DFT results

* MgTiCo2 (space group P4/mmm): r²SCAN computed band gap 0.00 eV